First-principles data

1. bare Si0.5Ge0.5(100)-p(2×2) with asymmetric dimers, recoil ejection of Si from the surface, kick 50° from the outward normal at a random open azimuth to the Si atom, which has 3 Si-Ge bonds to the surface and lies 0.88 Å below the highest atom, 1.22 nm² cell at 0 K, one trajectory after a recoil of 7.029 eV: r²SCAN molecular dynamics local magnetic moment in the atomic spheres of the Si at 115.31 fs 0.55 Bohr magnetons, local magnetic moment in the atomic spheres of the Si at 148.07 fs 0.56 Bohr magnetons
2. scission of surface-bound CH3CH(CH3)NCCHNC(C)CH3 into surface-bound CH3CH(CH3)NCCHN and CH3CC on the Al/Co termination of CoAl(110): harmonic transition-state theory on RPBE//rev-vdW-DF2 (remark: the program warned about an electronic state) decadic logarithm of the forward rate coefficient in s⁻¹ at 200 °C 4.2, decadic logarithm of the forward rate coefficient in s⁻¹ at 300 °C 5.9, decadic logarithm of the forward rate coefficient in s⁻¹ at 400 °C 7.0, common logarithm of the rate constant of the back reaction in s⁻¹ per site, at 300 °C and unit coverages 3.4
3. alpha-Al2O3, interstitial nitrogen atom, +2 charge state, S = 1/2, symmetry close to C1: PBEsol on HSE06 geometries (remark: a lower, rearranged state exists) total net spin on aluminum atoms 0.04 electrons, total net spin on nitrogen atoms 0.60 electrons, total net spin on oxygen atoms 0.36 electrons
4. amorphous InGaZnO4 with 6.9 OH groups/nm², surface Ga atom (bonded to 4 O, and to N of the adsorbate; 0.9 Å below the adsorbate-free surface's top heavy atom; one of 2 alike) beside intact adsorbed Sn(NMe2)4, areal coverage of 0.86 per square nanometer: PBEsol ΔSCF on r²SCAN+rVV10 geometries (remark: its lab check passed, but had no case like this; one small patch, and a learned potential made the glass; the surface is metastable, as it has a lower form; its calibration, in a metal, may not carry over; at best metastable, as a reacted form is lower) Ga 2p3/2 core-electron binding energy (CEBE) from the adsorbate-free substrate's vacuum level on a scale anchored to one measured line 1121.81 eV
5. CH3Cl adsorbed on Si-terminated MnP-type RhSi(011) (axes b < a < c): detailed balance with unit sticking on rev-vdW-DF2 (remark: this method missed its lab check on binding energies) log10(k_des/s⁻¹) at 200 °C 10.6, log10(k_des/s⁻¹) at 300 °C 11.2, log10(k_des/s⁻¹) at 400 °C 11.6
6. hexafluoroacetylacetone (enol) adsorbed on bare β-Mo2N(001), coverage 0.69 per nm², intact: r²SCAN+rVV10 (remark: the surface is metastable, as it has a lower form) surface preparation energy (distortion to the adsorption geometry) 0.71 eV, adsorbate deformation energy 3.15 eV, adsorbate-slab interaction energy, excluding deformation energies -8.01 eV, nonlocal dispersion contribution to the adsorption energy -0.84 eV
7. amorphous-phase TiO2, one H2O molecule, at one supercell's bottleneck, with a closest H–O contact of 1.32 Å and its centre 1.88 Å from the nearest atom of the empty host: rev-vdW-DF2 on r²SCAN+rVV10 geometries (remark: not checked against measurements; a learned potential made the glass; for the intact gas, which may also react with the glass; the gas reacts beyond the saddle; a lower path may be missing) permeation barrier (highest point on the lowest-barrier path through the glass, relative to the free gas) 1.53 eV, activation energy for diffusion, from the most stable site to the top of the easiest path through the glass 2.16 eV
8. SiH(NMe2)3 adsorbed on α-cristobalite SiO2(101) with 4.9 Si-CH3 per nm², non-dissociative adsorption, θ = 0.61 nm⁻²: RPBE-D3//r²SCAN+rVV10 (remark: not checked against measurements) binding energy to the surface (negative if bound) -0.63 eV
9. V + Re system (two neutral atoms in free space), lowest state identified, atoms colliding head-on, vs. initial relative kinetic energy: scalar-relativistic ωB97M-V (remark: not checked against measurements; lacks spin-orbit coupling, which matters here) distance of closest approach r0 at E = 1 eV 1.600 Å, distance of closest approach r0 at E = 3 eV 1.528 Å, distance of closest approach r0 at E = 10 eV 1.402 Å, distance of closest approach r0 at E = 30 eV 1.246 Å, distance of closest approach r0 at E = 100 eV 1.038 Å
10. Cu2O(100) model of the Cu native oxide, with 5.6 bridging OH sites per nm², reaction OH* + BuSH → SBu* + H2O (BuSH = butanethiol), A = 1.43 nm², P = 10 Pa: transition-state theory on rev-vdW-DF2//r²SCAN+rVV10 (remark: this method missed its lab check on sticking probabilities) lg(r_net / s⁻¹) per site, competing pathways excluded, T = 150 °C 0.1, lg(r_net / s⁻¹) per site, competing pathways excluded, T = 250 °C 0.0, lg(r_net / s⁻¹) per site, competing pathways excluded, T = 350 °C -0.1, lg(r_net / s⁻¹) per site, competing pathways excluded, T = 450 °C -0.2
11. amorphous MoO3 (a proxy for native Mo oxide) versus amorphous SiO2 at OH coverages of 4.1 and 4.1 nm⁻² respectively, initial uptake of bis(2,4-dimethylpentadienyl)ruthenium with no inhibitor, precursor partial pressure 10 Pa: transition-state theory on optB88-vdW//r²SCAN+rVV10 (no better than guessing on published processes) (remark: r2SCAN+rVV10 missed its lab check on sticking probabilities; first steps on ideal surfaces, not a film's selectivity; one patch of a glass that a learned potential made; the limits are for a further step that takes 1 s or no time; the slab has a lower form; this approach missed its lab check on selectivity; uptake on SiO2 is rough; uptake on oxidised Mo is rough) lower bound of log10 of the oxidized-Mo-to-SiO2 uptake-rate ratio at 150 °C -6.2, upper limit of lg(R_Mo,ox/R_SiO2) at T = 150 °C 6.0
12. Cl substituting for W at the (211) twin boundary in C11b WSi2, substituting on the most compressed W site, one solute atom per 0.85 nm²: DFT-r2SCAN (remark: not checked against measurements) segregation energy E_seg (zero: solute substituting in bulk WSi2, negative: bound) -1.39 eV
13. P2 on Ir(111): rev-vdW-DF2 minimum adsorbate–surface P–Ir distance 2.24 Å, P–P bond length in the adsorbate 2.34 Å
14. Ti(OH)4(H2O)2(aq) + H⁺ + H2PO2⁻ = Ti(H2PO2)(OH)3(H2O)2(aq) + H2O, ligand, in any protonation state: hypophosphite: r²SCAN-D4/SMD//B3LYP-D4 with no outer waters and a literature proton hydration energy (remark: not checked against measurements, and ωB97M-V/SMD's mean absolute error on binding constants is 8.1 log units) log10 equilibrium constant (25 °C) 11.4
15. amorphous In-Ga-Zn oxide (In:Ga:Zn = 2:2:1), In atom (bonded to 6 O; 3.75 Å from the defect) at interstitial H (charge -1; as H on metal; nearest metals In at 1.7 Å, Ga at 2.5 Å, Ga at 2.6 Å, Zn at 3.2 Å and Ga at 3.3 Å): LAK on r²SCAN geometries (remark: such values missed their lab check, which had only other elements; a learned potential made the glass; usually not the lowest form at this charge; includes a lasting rearrangement of the glass) quadrupole coupling constant C_Q of ¹¹⁵In 188 MHz
16. Si(100)-2×1 fully covered by H–Si–Si–NH2 dimers with the same orientation along the row, reaction N-H* + SiMe3(NMe2) → N-SiMe3* + HNMe2 (SiMe3(NMe2) = (dimethylamino)trimethylsilane), A = 1.18 nm², P = 10 Pa: transition-state theory on r²SCAN+rVV10 (remark: this method missed its lab check on sticking probabilities) lg(r_net / s⁻¹) per site, competing pathways excluded, T = 150 °C -11.8, lg(r_net / s⁻¹) per site, competing pathways excluded, T = 250 °C -10.1, lg(r_net / s⁻¹) per site, competing pathways excluded, T = 350 °C -8.8, lg(r_net / s⁻¹) per site, competing pathways excluded, T = 450 °C -7.9
17. Mo in place of Nb at the 180° domain wall on (11-20) in R3c LiNbO3, the Y wall, charge +1, defect at (0.5, 0.5, 0.5) of the non-polar parent's rhombohedral cell, one defect per 82 Å² of wall: r²SCAN+rVV10 (remark: not checked against measurements; uncorrected for its images' field, which can attract the wall) easier-direction activation barrier for a domain-wall step across the defect 0.204 eV, migration barrier for the domain-wall step through the defect, harder direction 0.204 eV, overall activation energy for the domain wall to cross the defect, easier direction 0.319 eV, maximum cumulative energy rise as the domain wall passes the defect, harder direction 0.320 eV
18. loss of one O atom from adsorbed CH2CCCHCHCHCO to the Rh(211) surface, leaving CH2CCCHCHCHC* and O*: harmonic transition-state theory on rev-vdW-DF2 (remark: this method missed its lab check on barriers) decadic logarithm of the forward rate coefficient in s⁻¹ at 200 °C 3.7, decadic logarithm of the forward rate coefficient in s⁻¹ at 300 °C 5.2, decadic logarithm of the forward rate coefficient in s⁻¹ at 400 °C 6.3, common logarithm of the rate constant of the back reaction in s⁻¹ per site, at 300 °C and unit coverages 1.2
19. ClF3 adsorbed on bare RuAl(110), coverage 1.00 per nm², reacted: split into Cl (on Al and Ru), F (on Al and Ru) and 2 × F (on Al), 3 Cl-F bonds opened: rev-vdW-DF2 (remark: the same calculation in r2SCAN+rVV10 missed its lab check) reactive adsorption energy from the gas (negative if exothermic) -10.67 eV
20. CH4 adsorbed on a free monolayer of MoS2, coverage 0.72 per nm², intact: r²SCAN+rVV10 Bader net charge on the adsorbed molecule or its fragments 0.00 e, vacuum level shift ΔE_vac due to adsorption -0.02 eV
21. O vacancy with added 2 H near the interface of amorphous SiO2 on amorphous InGaZnO4 (model 2), 5.7 Å into the a-SiO2 from interface 2: DFT-r2SCAN (remark: one site in one model; the passivant doesn't stay bonded at the defect; includes a wider rearrangement of the stack; an unsure charge correction; not checked against measurements) passivation reaction energy referenced to H2 molecules, with the Fermi level at mid-gap of amorphous InGaZnO4 (negative = exothermic) -2.35 eV
22. Sc3MgRu2 (P4/mmm, no. 123), (101) single crystal, transport along [010], fully diffuse surface scattering (p = 0): r²SCAN + a Boltzmann size-effect model (remark: not checked against measurements; its bulk resistivity comes from a calculation that missed its lab check) 295 K resistivity of a square nanowire, 5 nm × 5 nm cross-section 28.6 micro-ohm cm, 295 K resistivity of a square nanowire, 10 nm × 10 nm cross-section 20.8 micro-ohm cm, 295 K resistivity of a square nanowire, 20 nm × 20 nm cross-section 16.7 micro-ohm cm
23. hydrogenated a-SiCN containing 39 atom % H (Si36N22C28H54 supercell), one NH3 molecule, most favorable site in one cell, center to nearest glass atom 2 Å before insertion, shortest contact after insertion 1.90 Å for N–H: r²SCAN+rVV10 (remark: not checked against measurements; the glass is a bond-switching model) solution energy (relative to the free gas, negative if bound) -0.61 eV, change in zero-point energy on dissolution 0.08 eV
24. AlN, lanthanum at the aluminum position: DFT-r2SCAN Bader charge of the La atom in charge state 0 1.80 e